Calculations on Y2MgSiO6 (P21/c) with DFT-HSE06 yield a calculated smallest direct band-gap energy E_g,dir of 7.50 eV and a calculated band gap with SOC of 7.39 eV.
Calculations on the (111) surface of Ta2FeOsAl2 (Cmcm) with DFT-r2SCAN yield an E_surf of 2.6 J m-2.
With DFT (LDA), we obtain for BRe2 (Fddd) a modulus of elasticity in shear of 142 GPa and a Young modulus of 383 GPa.
Calculations on a neutral titanium monovacancy (V_{Ti}) in Ge16Rh6Ru25Ti17 (I-43m) (Ti-rich) with DFT-r2SCAN yield a formation enthalpy of -0.1 eV.
Calculations on palladium at the silver position (Pd_{Ag}) in AgAlBeCdS4 (I-4) with the study of a defect (r2SCAN+rVV10, along one configuration coordinate) yield a HR factor of the defect of 21.6 and a RT width of the acceptor PL band of 0.42 eV.
Calculations on the BeMgSe2 (100) surface (Pna21) with r2SCAN+rVV10 yield an E_surf of 0.6 J m-2.
With DFT-HSE06, we obtain for Al2CaS2Te2 (R-3m) a calculated E_gap of 3.1 eV.
Calculations on the As2S2Se (001) surface (C2/m) with r2SCAN+rVV10 yield an E_surf of 0.2 J m-2.
With r2SCAN+rVV10, we obtain for γ-calcium orthosilicate a net magnetic moment μ of 0.0 Bohr magnetons per atom.
Calculations on O6WZn3 (Pa-3) with DFT-r2SCAN yield a modulus of elasticity in shear of 47 GPa and a Young modulus of 125 GPa.
With r2SCAN+rVV10, we obtain for Bi12MoSb11Te36 (P1) an atomic volume of 34 Å3/atom.
Calculations on ordered Mg0.25Zn0.75Se (P-43m) with r2SCAN+rVV10 yield a net magnetic moment μ of 0.0 Bohr magnetons per atom.
With DFT-PBEsol, we obtain for ScIr3B (Pm-3m) a density of 15.24 g/cc, an energy above the convex hull of competing phases of 93 meV/atom and a density of states at the Fermi level of 0.42 per eV per atom.
With r2SCAN+rVV10, we obtain for BiNb2Ta (P4/nmm) an atomic volume of 21 Å3/atom.
With r2SCAN+rVV10, we obtain for the ordered In0.8Ga0.2As (110) surface (I-4) an E_surf of 0.9 J m-2.
With DFT-r2SCAN, we obtain for Lu3O6Y (R3) a net magnetic moment μ of 0.0 Bohr magnetons per atom.
Calculations on Cu5F2LiNa4O6 (P21/m) with r2SCAN+U yield an atomic volume of 11 Å3/atom.
With HSEsol, we obtain for Ag7Bi8Br48Cs16In (I4/m) a calculated E_gap of 1.4 eV.
With r2SCAN+rVV10, we obtain for a neutral tellurium monovacancy (V_{Te}) in CdMnTe2 (P-4m2) (Te-rich) a formation enthalpy of 3.1 eV.
Calculations on KNaAl2Te2S2 (P4212) with r2SCAN+rVV10 yield a net magnetic moment μ of 0.0 Bohr magnetons per atom.
Calculations on BiP5 (R3) with DFT-r2SCAN yield a density of 3.94 g/cc and a crystal binding energy relative to isolated atoms of 3.17 eV per atom.
With DFT-r2SCAN, we obtain for In2N2Zr3 (R-3m) a density of 7.57 g/cc, an energy above the convex hull of competing phases of 102 meV/atom, a crystal binding energy relative to isolated atoms of 5.68 eV per atom and a density of states at the Fermi level of 0.45 per eV per atom.
With r2SCAN+rVV10, against HSE06's band edges, we obtain for Cd on In's site in InGa2Te3 (C2/m) an acceptor ionization energy ΔE_A from the valence band edge of 0.11 eV and an ionisation energy of the defect's deepest level with respect to the closer band edge of 0.11 eV.
Calculations on Al2LiRu (P4/mmm) with DFT-r2SCAN yield a density of 4.82 g/cc, a crystal binding energy relative to isolated atoms of 4.29 eV per atom and a density of states at the Fermi level of 0.233 per eV per atom.